DFT results

Within LDA on r2SCAN+rVV10 geometries, a free-standing (100) film of 6 cation layers cut from β (C2/m) Ga2O3 (indexed on a 12.2 × 3.0 × 5.8 Å cell, 2×1 cell, bare, doped with 1 Mg for Ga and 1 interstitial H per 35 Å² cell, dopants in the second cation layer) (remark: the same calculation in r2SCAN+rVV10 missed its lab check) is found to have a segregation energy from the film's middle (negative if favorable) of -0.029 eV per Mg.